Calculated properties

The reaction O-H* + O-AlMeCl* → (O)2AlCl* + CH4 (later ligand exchange; following O-H* + AlMe2Cl → O-AlMeCl* + CH4; the grafted Al is bonded to one O and one OH of the surface) on OH-covered a-InGaZnO4 with 6.9 OH nm⁻² (lateral cell area of 1.16 nm²) was studied in transition-state theory on r²SCAN+rVV10 (remark: this method missed its lab check on barriers; one patch of a glass that a learned potential made), where its log10 of the rate constant in s⁻¹ at 100 °C equals -2.8, its log10 of the rate constant in s⁻¹ at 200 °C equals 0.7, its log10 of the rate constant in s⁻¹ at 300 °C equals 2.9 and its log10 of the rate constant in s⁻¹ at 400 °C equals 4.5.
Within r²SCAN+rVV10, antipolar Pbca HfO2 co-doped with 6.25% La on the cation sublattice and 3.12% F on the anion sublattice (unstressed, disorder represented by a single Hf30La2O62F2 quasirandom cell) is found to have a volume per cation of 33.72 Å³.
Within r²SCAN+rVV10//rev-vdW-DF2, the elementary step *Ti(NH3)Cl2 → *Ti(HCl)(NH2)Cl on the N/Ti-terminated (100) surface of TiN (remark: the same calculation in rev-vdW-DF2 missed its lab check) is found to have an intrinsic activation energy of the surface step, from the adsorbed reactant of 1.68 eV.
Within scalar-relativistic r²SCAN, the silicon–arsenic neutral-atom pair in isolation (lowest state found, E(AB) − E(A) − E(B)) (remark: not checked against measurements) is found to have a pair interaction energy at an interatomic distance of 0.2 Å of 8778.0 eV, a pair interaction energy at an interatomic distance of 0.25 Å of 5489.6 eV, a pair interaction energy at an interatomic distance of 0.3 Å of 3571.3 eV, a pair interaction energy at an interatomic distance of 0.35 Å of 2411.8 eV, a pair interaction energy at an interatomic distance of 0.4 Å of 1695.9 eV and a pair interaction energy at an interatomic distance of 0.45 Å of 1236.9 eV.
Within CCSD(T)//ωB97X-D3(BJ), the gas-phase dissociative electron attachment e⁻ + EtCpH → C6H7 (SMILES [CH2]C1=CC=CC1) + CH3⁻ (parent molecule: 1-ethylcyclopentadiene) (remark: not checked against measurements) is found to have a thermochemical onset at 0 K of 2.92 eV.
Within r²SCAN+rVV10, a C atom (bonded to O and W; one of 4 alike) of intact adsorbed W(CO)6 on bare CoSi2(111) slab whose topmost trilayer is Si–Co–Si (adsorbed at an areal density of 0.91/nm²) (remark: partly dissociated, with a bond stretched by over 18%; at best metastable, as a reacted form is lower) is found to have a C–O bond length of 1.15 Å, a C–W bond length of 2.08 Å and a Δz above the uppermost heavy atom of the adsorbate-free surface of 2.5 Å.
Hf(NMe2)4 adsorbed on bare cubic TaN(100), distorted (coverage 0.65 × 10¹⁴ cm⁻², molecular state) was studied in rev-vdW-DF2 (remark: the same calculation in r2SCAN+rVV10 missed its lab check; the thin slab distorts; the surface is metastable, as it has a lower form), where its adsorption energy, defined as E(adsorbate/surface) − E(surface) − E(free adsorbate) equals -3.44 eV.
the reaction 1/3 [CuCl]3(g) + 1/3 NH3(g) → Cu(s) + 1/6 N2(g) + HCl(g) was studied in RPBE//rev-vdW-DF2 (remark: this method missed its lab check, putting depositions too far uphill), where its electronic energy of reaction equals 0.26 eV, its ΔG_rxn (200 °C, each gas at 1 bar) equals -0.08 eV, its ΔG_rxn (300 °C, each gas at 1 bar) equals -0.14 eV and its ΔG_rxn (400 °C, each gas at 1 bar) equals -0.19 eV.
cubic Laves phase LaIr2 (after r2SCAN structural relaxation) was studied in r²SCAN + spin-orbit coupling, where its Sharvin conductance per unit area through the (001) plane equals 0.274 ×10¹⁵ S/m², its Sharvin conductance per unit area through the (110) plane equals 0.259 ×10¹⁵ S/m² and its Sharvin conductance per unit area through the (111) plane equals 0.259 ×10¹⁵ S/m².
Within PBEsol on HSE06 geometries, Fe on Ti's site in anatase TiO2 [I41/amd] (charge -1, spin 5/2, about D2d symmetry) is found to have a combined contribution of all iron atoms to the net spin magnetisation of 3.97 electrons, a combined contribution of all oxygen atoms to the net spin magnetisation of 0.80 electrons and a combined contribution of all titanium atoms to the net spin magnetisation of 0.23 electrons.
Within DFT-PBEsol, the bcc W(110) / 11 atomic planes of N-terminated rock-salt TiN(111) / bcc W(110) junction (listed from the bottom up, matched at 10:9:10 surface cells, strained by up to 1.3%, close-packed rows parallel) (remark: the same calculation in r2SCAN missed its lab check; an idealized interface) is found to have a work of adhesion between the TiN and the upper W of 5.39 J/m^2.
Within harmonic transition-state theory on RPBE//rev-vdW-DF2, the reaction NH3* → NH2* + H* on Ru(0001) precovered with 1.9 chd per nm² (1.59 nm² cell, chd: 1,3-cyclohexadiene) (remark: any barrier to entering the layer is left out) is found to have a log10(sr) at 300 °C, with sr the reactive sticking coefficient without blocking by the layer of -10.1.
the gas-phase reaction SnMeCl3 → SnMeCl2 + Cl was studied in ωB97M-V//PBE0-D3(BJ), where its bond strength as the dissociation enthalpy at T = 298 K equals 370.7 kJ/mol, its ΔG (298 K, 1 bar) equals 327 kJ/mol, its ΔG (500 K, 1 bar) equals 297 kJ/mol and its ΔG (700 K, 1 bar) equals 267 kJ/mol.
one He atom on free-standing monolayer h-BN with a six-atom hole (one ring) whose 6 rim atoms each carry one H was studied in RPBE-D3(0) on r²SCAN+rVV10 geometries (remark: r2SCAN+rVV10 missed its lab check on the few such cases measured; partly strain, at r2SCAN+rVV10's lattice constant), where its saddle-point energy for passage through the sheet, referenced to the gas phase equals 0.33 eV and its diffusion barrier through the sheet, starting from the physisorption site equals 0.36 eV.
Within harmonic transition-state theory on rev-vdW-DF2, the reaction Mo(PhEt)2* → Mo(cyclo[C(CHCH3)CHCHCHCHCH])(PhEt)* + H* on Mo(110) precovered with 4.6 O per nm² (1.75 nm² cell, PhEt: ethylbenzene) (remark: this method missed its lab check on clean surfaces' barriers; any barrier to entering the layer is left out; may be too fast, as any rise to the separated fragments isn't counted) is found to have a log10(sr) at 300 °C, with sr the reactive sticking coefficient without blocking by the layer of 0.0.
Within DFT-r2SCAN, a Mg_Ru center in B2 RuAl [Pm-3m] (remark: not checked against measurements) is found to have a relaxation volume ΔV_rel of 5.8 Å³, a biaxial strain coefficient of the formation energy, (001) plane, tensile strain positive of -86 meV/% and a strain coefficient of the formation energy for uniaxial stress along [100], tension positive of -30 meV/%.